DFT results

Crystal; Symmetry; Method; Result
AlB3N2P2; P-6m2; GFN1-xTB (tight binding); softest optical mode frequency at q = 0 (negative if unstable) -225.9 cm-1
W3NbS7Se; P3m1; rev-vdW-DF2; "a 3.223 Å; unit-cell parameter c 24.78 Å; D_calc 7.060 g cm⁻³; average nearest-neighbour interatomic distance 2.442 Å"